Simulation summary

## RbCrVCl6 [P-31c], +1.5% biaxial strain in the (0001) plane
PBEsol+DMFT results
largest lasting moment of a d shell in the paramagnet: 3.005 μB
largest instantaneous moment of a d shell: 3.127 μB

## Zn7Se5Te2 [R3m, No. 160]
GW (G₀W₀@r²SCAN) results
computed smallest direct gap: 1.778 eV

## BS (boron monosulfide) [P6_3mc, No. 186]
rev-vdW-DF2 results
energy of formation: 0.37 eV per atom

## Ag5Cr [C2/m, No. 12]
LAK results
remark: doubtful: it includes the strain energy of another functional's geometry
energy of formation: 0.20 eV per atom